DFT results

With DFT-HSE06, we obtain for monoclinic Ni2P5O16 in #13 a calculated VBM–CBM gap of 0.19 eV.
With DFT-r2SCAN, we obtain for tetragonal VCrMn in #107 a calculated VBM–CBM gap of 0.00 eV.
Calculations on orthorhombic BaPdCl5 in #71 with DFT-HSE06 yield a calculated VBM–CBM gap of 1.07 eV.
Calculations on C12H11N3OS in P-1 with DFT-HSE06 yield a calculated VBM–CBM gap of 3.20 eV.
Calculations on monoclinic NaPuO4 in #14 with DFT-r2SCAN yield a calculated VBM–CBM gap of 1.78 eV.
Calculations on monoclinic InAtBr in #8 with DFT-HSE06 yield a calculated VBM–CBM gap of 2.71 eV.
With DFT-r2SCAN, we obtain for tetragonal Ti6NbZn in #123 a calculated VBM–CBM gap of 0.00 eV.
Calculations on CdP2O6 in Pbca with DFT-r2SCAN yield a calculated VBM–CBM gap of 4.85 eV.